Within DFT (PBEsol), CsRbK4Cl6 [C2/m, no. 12] is found to have an enthalpy of formation of -1.98 eV/atom.
Within hybrid DFT (HSE06), RbLiZnS2 [I-4m2] is found to have an enthalpy of formation of -1.24 eV/atom.
Ti3Ru3C4 [P3m1, no. 156] was studied in hybrid DFT (HSE06), where its enthalpy of formation equals -0.10 eV/atom.
HfTi2VN4 [Cm, no. 8] was studied in DFT (PBEsol), where its enthalpy of formation equals -1.69 eV/atom.
Within mBEEF, Sn2AlTaO6 [R-3, no. 148] (remark: doubtful: it includes the strain energy of another functional's geometry) is found to have an enthalpy of formation of -2.43 eV/atom.
Co2Pt7 [P-31m, no. 162] was studied in SevenNet-0 (machine-learned potential), where its enthalpy of formation equals 0.00 eV/atom.
Within hybrid DFT (HSE06), BaIrRhP2 [I-4m2] (remark: doubtful: it includes the strain energy of another functional's geometry) is found to have an enthalpy of formation of -1.08 eV/atom.
HfTi2O6 [C2/m, no. 12] was studied in MS2 (remark: doubtful: it includes the strain energy of another functional's geometry), where its enthalpy of formation equals -3.32 eV/atom.
Hf6WSi [Pm-3, no. 200] was studied in RPA@r2SCAN, where its enthalpy of formation equals 0.04 eV/atom.
Hf11Mo [Immm] was studied in PET-MAD-S 1.6 (machine-learned potential), where its enthalpy of formation equals 0.05 eV/atom.
Within DFT (PBEsol), Mo2WN [P6_3/mmc, no. 194] is found to have an enthalpy of formation of -0.08 eV/atom.
Within DFT (r2SCAN), In2Ga2AlSb5 [C222_1, no. 20] is found to have an enthalpy of formation of -0.23 eV/atom.
Within DFT (r2SCAN), SnGe2O6 [P-31m] is found to have an enthalpy of formation of -1.86 eV/atom.
Within PET-OMat-S (machine-learned potential), K2UBr6 [Fm-3m] is found to have an enthalpy of formation of -1.69 eV/atom.
Al3Cu7 [Cm, no. 8] was studied in BEEF-vdW (remark: doubtful: it includes the strain energy of another functional's geometry), where its enthalpy of formation equals -0.09 eV/atom.
Ag2MnTeO6 [R3, no. 146] was studied in mBEEF (remark: doubtful: it includes the strain energy of another functional's geometry), where its enthalpy of formation equals -1.20 eV/atom.
Within TM, antifluorite Be2Si is found to have an enthalpy of formation of 0.25 eV/atom.
Ba3Tl2P4 [C2/c] was studied in DFT (r2SCAN), where its enthalpy of formation equals -0.79 eV/atom.
BaAuP [I-4m2, no. 119] was studied in AM05, where its enthalpy of formation equals -0.82 eV/atom.
Within DFT (r2SCAN), SrCu2O2 [I41/amd] is found to have an enthalpy of formation of -1.55 eV/atom.
PbTa2O6 [P4/mmm, no. 123] was studied in revTPSS, where its enthalpy of formation equals -2.48 eV/atom.
Within BEEF-vdW, Hf2NbGe2 [P4/mbm, no. 127] is found to have an enthalpy of formation of -0.64 eV/atom.
Within PBEsol+D3, BeAg2SiTe3S [P1] (remark: doubtful: it includes the strain energy of another functional's geometry) is found to have an enthalpy of formation of -0.21 eV/atom.
Within PET-OMat-S (machine-learned potential), Ta6NiPt [Pm-3, no. 200] is found to have an enthalpy of formation of -0.25 eV/atom.
Within SG4, TlNa2Bi [Pmmn, no. 59] is found to have an enthalpy of formation of -0.26 eV/atom.
Zn2SiTe4 [I-42m, no. 121] was studied in hybrid DFT (HSE06), where its enthalpy of formation equals -0.38 eV/atom.
Within DFT (PBEsol), Mo2Ir [Cmcm] is found to have an enthalpy of formation of -0.08 eV/atom.
SnZnGe2O6 [R3, no. 146] was studied in rev-vdW-DF2, where its enthalpy of formation equals -1.65 eV/atom.
Mg2PdH4 [I4/mmm] was studied in SOGGA11, where its enthalpy of formation equals -0.15 eV/atom.
Within DFT (r2SCAN), TaCoNiGa [F-43m, no. 216] (remark: doubtful: a missing or small moment may come from starting with too little spin, or none) is found to have an enthalpy of formation of -0.27 eV/atom.
Lu5CuSe6S2 [R3m] was studied in DFT (r2SCAN), where its enthalpy of formation equals -1.89 eV/atom.
Within r2SCAN+rVV10, Cr2Ga2S5 [P63/mmc] is found to have an enthalpy of formation of -0.88 eV/atom.